First-principles data

When trigonal ordered GaTe0.25Se0.75 (space group P-3m1) (P-3m1 order with 17% unlike pairs) is calculated with HSE06 hybrid DFT, the calculated smallest direct gap is 1.358 eV. When tetragonal MoRuGeSi3 (space group P4mm) is calculated with r2SCAN meta-GGA, the DOS within ~0.2 eV of EF is 0.394 states/eV per atom. We ran PET-OMAD-S (machine-learned potential) on trigonal ordered Sn0.375Ge0.375Si0.25 (space group P3m1) and found that its lowest optical-branch frequency at the BZ center (negative for an imaginary mode) is 29.59 1/cm. We ran GW (G0W0 from PBE) on trigonal ordered Ge0.625Si0.375 (space group P3m1) (remark: doubtful: the step to a band edge, which was taken from another method's bands, may not hold here) and found that its calculated band-gap energy is 0.77 eV.